First-principles data

At the DFT (PBEsol) level, ZrCoSi (Pnma) shows a modulus of rigidity of 106 GPa and a Young's modulus of 266 GPa.